Calculated properties

O-modified Al(111) (21.8 O nm⁻² added to the bare surface), recoil ejection of AlO from the surface, kick along the outward normal to the group AlO as a whole with ligands that it shared with its neighbours, which has 4 Al-Al, 3 Al-O and 2 O-Al bonds to the surface and whose Al lies 0.66 Å below the highest atom, 0.83 nm² cell at 0 K; r2SCAN molecular dynamics (remark: not checked against measurements); kinetic energy left in the outward centre-of-mass motion of AlO once free of the surface, estimated for a recoil of 15.28 eV: 1.00 eV; kinetic energy left in the outward centre-of-mass motion of AlO once free of the surface, estimated for a recoil of 19.18 eV: 5.33 eV